Calculated properties

[AM05] YAuInAl4 in P4/mmm, on the lattice of YRhInAl4: theoretical VBM–CBM gap = 0.00 eV
[HSE06@PBE] defect chalcopyrite ZnAl2Te4: theoretical VBM–CBM gap = 2.23 eV
[DSH] monoclinic ZnAu2F8 in C2/m: theoretical VBM–CBM gap = 5.80 eV
[HSE06 hybrid DFT] rhombohedral ordered Si0.5Sn0.5 in R-3m: theoretical VBM–CBM gap = 0.00 eV
[DFT-LDA] monoclinic Pb2O3 in P21/c: theoretical VBM–CBM gap = 1.06 eV
[HSE06 hybrid DFT] monoclinic Rb4HCl2Br in P2/m: theoretical VBM–CBM gap = 4.51 eV
[HSE06 hybrid DFT] cubic Y6Al2C in Fm-3m, lattice fixed to that of Y6Al2O: theoretical VBM–CBM gap = 0.00 eV
[HISS+SOC] ThSe2Cl2 in C2/m: theoretical VBM–CBM gap = 2.27 eV